Simulation summary

We ran r2SCAN on YMg5Zr4 (space group Cmmm) and found that its average volume per atom is 24 Å³/atom.
We ran r2SCAN+U, for one domain at 0 K on Ca4Al3CrSiBO14 (space group No. 1) and found that its absolute c-axis piezoelectric strain coefficient d_33 is 2.1 pC/N.
We ran r2SCAN on BiTiVO6 (space group P21212) and found that its average volume per atom is 12 Å³/atom.
When Ti3NbN4 (space group No. 221) is calculated with r2SCAN, the relative width of the superconducting gap distribution on the Fermi surface in r2SCAN, with any spin-orbit coupling correction is 43 %, the defect-free London length λ_L calculated with r2SCAN, including the spin-orbit correction if any is 35 nm, the intrinsic coherence length ξ_0 (r²SCAN, SOC-corrected where applicable) is 19 nm, the r2SCAN λ⟨ω²⟩ with spin-orbit correction where applied is 1316 meV² and the logarithmically averaged phonon energy ħω_log is 24.5 meV.
We ran PBEsol on the (101) Sc2GaGeO2 surface (space group No. 123) and found that its surface energy γ is 1.0 J m⁻².
When SrHg3Ti4O12 (space group No. 12) is calculated with r2SCAN with the gap of HSE06, with independent particles, the imaginary refractive index k of the film at 532 nm is 0.00 and the optical constant n of the film at a wavelength of 532 nm is 2.48.
We ran r2SCAN on SrPd2Zn2 (space group I4/mmm) and found that its G is 22 GPa and its Young's modulus (Y) is 60 GPa.
When Zr8C2N3 (space group No. 12) is calculated with r2SCAN, the Drude plasma frequency calculated with r2SCAN is 2.80 eV, the r2SCAN square-wire resistivity ρ (w = 8 nm, T = 300 K) is 75.4 micro-ohm cm, the r2SCAN electron-phonon resistivity at 77 K in the Ziman approximation is 7.07 micro-ohm cm, the Drude momentum relaxation time at T = 300 K calculated with r²SCAN is 9.6 fs, the temperature coefficient of the phonon-limited resistivity at 300 K in r2SCAN is 0.412 % per K and the ratio of the resistivity along the least conductive direction to that along the most conductive is 1.32.
We ran r2SCAN+D4 on W3B2C (space group No. 63) and found that its bulk modulus is 329 GPa.
We ran r2SCAN on NbVTe2Cl6O2F8 (space group Pm) and found that its calculated E_g (with SOC) is 3.13 eV.
We ran r2SCAN+rVV10 on ordered Cd0.75Zn0.25Se (space group No. 215) and found that its r2SCAN phonon thermal conductivity in the a direction at 300 K from Boltzmann transport theory is 4.99 W m-1 K-1, its lattice contribution to the thermal conductivity along b at 300 K (Boltzmann transport, r2SCAN meta-GGA) is 4.99 W m-1 K-1, its lattice thermal conductivity along [001] at 300 K obtained by solving the BTE with r2SCAN force constants is 4.99 W m-1 K-1, its phonon mean free path at 50% cumulative lattice thermal conductivity at 300 K (BTE, r2SCAN) is 104.6 nm, its direction-averaged phonon thermal conductivity of the isotopically pure crystal at 300 K from the Boltzmann transport equation with r2SCAN is 5.06 W m-1 K-1 and its r2SCAN BTE 4ph share of heat-carrying phonon scattering at T = 300 K is 28.0 %.
When CuNbMoTe4 (space group No. 57) (temperature: 600, bands: hse06, carriers: holes, doping: 19) is calculated with phonons at Γ and the response to a field (r2SCAN), the static dielectric constant ε_s (AMSET input) is 18.6 and the polar phonon effective energy ħω_eff is 23 meV.
When Be2GeO4 (space group No. 148) is calculated with HSE06, the calculated band gap is 6.2 eV.
When kyanite (Al2SiO5) (space group P-1) is calculated with r2SCAN, the formation energy from the elements is -3.2 eV atom⁻¹. Measurements on Al2SiO5 (P-1) find a formation enthalpy of -2593.1 kJ/mol (kyanite, 298 K).
We ran Boltzmann equation in PET-MAD, on a structure that the potential relaxed and DFT didn't on Au7Ga3Rh3IrO14 (space group No. 173) (temperature: 300, grain: 50) and found that its four-phonon scattering fraction for heat-carrying phonons at 300 K (BTE, MLIP) is 7.5 %, its MFP below which phonons contribute 50% of κ_lat at 300 K (ML potential, BTE) is 160.7 nm, its lattice thermal conductivity along the a axis at 300 K from the Boltzmann transport equation with a machine learning interatomic potential is 14.39 W m-1 K-1, its κ_L along b at 300 K (BTE, MLIP) is 14.39 W m-1 K-1, its κ_L,c(300 K) from MLIP + phonon BTE is 18.78 W m-1 K-1 and its mean phonon thermal conductivity κ_ph at 300 K and 50 nm grain size from the Boltzmann transport equation with a machine-learned interatomic potential is 5.36 W m-1 K-1.
We ran r2SCAN, at 300 K with vibrations on NiZr(BO3)2 (space group No. 148) and found that its vibrationally corrected r²SCAN volume at 300 K is 9.81 Å³/atom.